Simulation summary

Calculations on ordered Sr0.5Ca0.5CoO2 [P4/mmm, #123] (1:1 superlattice) with BLYP yield a total magnetic moment per atom of 0.52 Bohr magnetons per atom.
Calculations on BaCaZrNbO6 [Amm2, #38] (2:2 superlattice) with LDA (remark: doubtful: it includes the strain energy of another functional's geometry) yield a formation energy of -3.38 eV/atom.
Calculations on an ultrathin sheet of BiSbSe3 (bilayer, one layer rotated by 180°, Se directly above Se) with PBE+D4 (remark: doubtful) yield an electron affinity of 4.90 eV.
With MACE-MPA-0 (machine-learned potential), we obtain for ordered Cd0.25Hg0.25Zn0.5Te [P3m1, #156] (2:2 superlattice) a formation energy of -0.40 eV/atom.